Computed values

trigonal Y2SiCl2 in P-3m1 by Boltzmann transport at a constant relaxation time (r2SCAN's bands fitted to HSE06's, with spin-orbit coupling) -> p-type Fermi surface complexity factor N_v*K* at 10²⁰ cm⁻³ and 600 K 2.3